Simulation summary

TASK predicts that O vacancy decorated with 2 H atoms near the amorphous ZrO2/amorphous SiO2 interface (0.3 Å deep in a-ZrO2, measured from interface 1) (remark: one site in one model; the passivant doesn't stay bonded at the defect; a nearby site is lower; a lower state of another sort isn't counted; an unsure charge correction; the same calculation in HSE06 missed its lab check) has an ε(+4/+2) − E_VBM, a-ZrO2 of 2.37 eV.
LAK on r2SCAN geometries gives a Ga atom (bonded to 5 O; 3.58 Å from the defect) at an O vacancy with one H 2.9 Å away (charge -1; as H on metal; the missing O was bonded to 3 Ga; the metals nearest to the vacant site are Ga at 1.3 Å, Ga at 1.6 Å, Ga at 2.6 Å, Ga at 3.5 Å and Ga at 3.5 Å) in Ga2O3 with an amorphous structure (remark: such values missed their lab check; a learned potential made the glass; metals trap two of the electrons) a nuclear quadrupole coupling constant C_Q of ⁷¹Ga of -11.3 MHz.
PBEsol gives an adsorbed Fe monomer at a type-B step (triangular microfacet) on Rh(111) (remark: the same calculation in r2SCAN+rVV10 missed its lab check on metal adatoms) an adatom binding energy at the foot of the step, relative to the free atom (negative if bound) of -5.484 eV.
rev-vdW-DF2 predicts that the reaction CH3OH* → CH3* + OH* on Ir(111) precovered with 1.9 acac per nm² (1.61 nm² cell, acac: acetylacetonate) (remark: not checked against measurements) has a reaction energy relative to isolated adsorbed species, without coadsorbate interactions of -0.11 eV.
G0W0@ωB97X-D3(BJ)//ωB97X-D3(BJ) gives gaseous Mo(OAc)3 (name: tris(acetato)molybdenum) (remark: not checked against measurements) an EB of occupied level 7 (numbered from the HOMO, degenerate levels grouped) of 12.6 eV, an EB of occupied level 8 (numbered from the HOMO, degenerate levels grouped) of 13.9 eV, an EB of occupied level 9 (numbered from the HOMO, degenerate levels grouped) of 14.2 eV, an EB of occupied level 10 (numbered from the HOMO, degenerate levels grouped) of 14.6 eV, an EB of occupied level 11 (numbered from the HOMO, degenerate levels grouped) of 16.1 eV and an EB of occupied level 12 (numbered from the HOMO, degenerate levels grouped) of 16.2 eV.
binary-encounter-Bethe (BEB) theory on G0W0 levels//ωB97X-D3(BJ) gives gaseous GaF3(SMe2) (name: (dimethyl sulfide)trifluorogallium) (remark: this method missed its lab check) a peak electron-impact total ionization cross section (TICS) of 15.2 Å².
harmonic transition-state theory on rev-vdW-DF2 predicts that Ni(CH2CHCH2)2(ads) → Ni(CH2CHCH2)(ads) + CH2CHCH2(ads) on NiSi(111) (Ni/Si termination, Ni precoverage 7.8 nm⁻²) (1.16 nm² of surface per periodic cell) (remark: this method missed its lab check on clean surfaces' barriers; an adsorbed state may be short-lived; the barrier may be far too high, as the path may not begin at the reactant's lowest pose; may be too fast, as any rise to the separated fragments isn't counted) has a log10 of the forward rate constant in s⁻¹ at 200 °C of 8.7, a log10 of the forward rate constant in s⁻¹ at 300 °C of 9.4 and a log10 of the forward rate constant in s⁻¹ at 400 °C of 9.9.
binary-encounter-Bethe (BEB) theory on G0W0 levels//ωB97X-D3(BJ) gives gaseous ZrCl3(hmds) (name: (bis(trimethylsilyl)amido)trichlorozirconium) (remark: not checked against measurements) an ionization rate constant Kiz for Maxwellian electrons at Te = 2 eV of 8e-16 m³/s, an ionization rate constant Kiz for Maxwellian electrons at Te = 3 eV of 7.6e-15 m³/s, an ionization rate constant Kiz for Maxwellian electrons at Te = 5 eV of 5.5e-14 m³/s and an ionization rate constant Kiz for Maxwellian electrons at Te = 10 eV of 3e-13 m³/s.
HISS gives C on As's site next to a vacancy of As in zinc-blende GaAs (space group F-43m) (net spin 1 μB at charge +1 and 0 μB at charge 0) (remark: one charge is never the lowest (negative U); one vibration describes it poorly; from an extrapolated curve; such values missed their lab check) a Huang–Rhys factor in charge state +1, starting from the geometry of charge state 0 of 85.
PBEsol predicts that the band of the O-H stretch of weakly hydrogen-bonded OH bonded to Si (2 modes per cell) at the reacting site before the step O-H* + O-HfBr3* → (O)2HfBr2* + HBr (earlier: HfBr4 binds at O-H and loses Br as HBr) on OH-terminated amorphous SiO2 (4.1 OH nm⁻²) (cell covering 1.5 square nanometres) (remark: such values missed their lab check in r2SCAN+rVV10; one small patch, and a learned potential made the glass) has a harmonic band position averaged over modes with intensities as weights of 3507 1/cm.
DD-PBE0 on HSE06 geometries gives the (Si_Hf + Sr_Hf) complex in ordered Hf0.5Zr0.5O2 (space group Pc) (polar orthorhombic phase, Hf and Zr in alternate (001) planes, charge -1, spin 1/2, about C1 symmetry, nucleus: Zr with 7 O at 2.06 to 2.34 Å, 2.15 Å from the atom with the most spin) (remark: this charge is never the stable one; the isotropic part is numerically unsure by about 3 MHz; the isotropic part lacks core polarization) a ⁹¹Zr isotropic hyperfine coupling constant of -0.01 MHz.
HSE06 predicts that the (C_O + Si_Hf) complex in monoclinic hafnium oxide (space group P21/c) (at the O site with 4 Hf neighbors (average distance 2.20 Å), spin moment 1 μB in the +1 charge state and 0 μB in the 0 charge state) (remark: it has rearranged away from the named sites; one charge is never the lowest (negative U); such values missed their lab check) has a Franck–Condon shift dFC in charge state +1, from the geometry of charge state 0 of 1.22 eV, a Huang–Rhys factor in charge state +1, starting from the geometry of charge state 0 of 32, an effective phonon energy ħΩ in charge state +1, along the +1/0 configuration coordinate of 33 meV, a Franck–Condon shift dFC in charge state 0, from the geometry of charge state +1 of 1.15 eV, a Huang–Rhys factor in charge state 0, starting from the geometry of charge state +1 of 32 and an effective phonon energy ħΩ in charge state 0, along the +1/0 configuration coordinate of 30 meV.
r2SCAN+rVV10 predicts that a gain peak (mostly the rock of CH3 bonded to N; the higher in wavenumber of 2 such) in the infrared difference spectrum (after less before, reacting groups only, field normal to the surface, 20 cm-1 line width) of the step Hf(NMe2)4 → Hf(NMe2)3* + NMe2* on bare Ge(100), with buckled dimers (p(2×2)) (1.3 nm² cell) (remark: not checked against measurements; the product may have lower forms) has an infrared intensity per cell of a single line as high as the gain peak of 14 km/mol.
LAK on r2SCAN geometries predicts that an O atom (bonded to 1 Ga and 2 Zn; 3.14 Å from the defect) at an O vacancy holding one H (charge +1; as H on metal; the missing O was bonded to 1 Ga and 3 Zn; nearest metals Zn at 1.6 Å, Ga at 2.3 Å, Zn at 2.5 Å, Ga at 3.0 Å and Zn at 3.2 Å) in non-crystalline In–Ga–Zn oxide with [In]:[Ga]:[Zn] = 1:3:6 (remark: such values missed their lab check; a learned potential made the glass) has a ¹⁷O quadrupolar coupling constant C_Q of -5.02 MHz.
LAK + Landauer transport gives Cl at the symmetric tilt GB in hcp Ru with boundary plane (10-13) and tilt axis [1-210] (Ru-site substitution, solute areal density 1.5 nm⁻²) (remark: the same calculation in r2SCAN missed its lab check on pure metals' clean boundaries; may not be converged) a ΔRA relative to the clean boundary of 0.099 fΩ m², a Sharvin-corrected specific resistance of 0.418 fΩ m², an electron reflection coefficient R (mean) of 42.6 % and a Landauer conductance per unit area of 1.019 ×10¹⁵ S/m².
HSE06-D3(BJ)//r2SCAN+rVV10 predicts that the etch step *SnBr + HBr(g) → *SnBr-Br + H (on 1 O) (HBr splitting its H-Br bond; once the site has reacted with 1 HBr) on bare rutile SnO2(110) (1.29 nm² cell) (remark: not checked against measurements; a higher saddle may lie on the way; other bonds change too; sensitive to the slab's thickness; the product isn't quite the equation's; the saddle covers only a later part of the step; the saddle covers only part of the step) has a reverse activation barrier of 0.53 eV.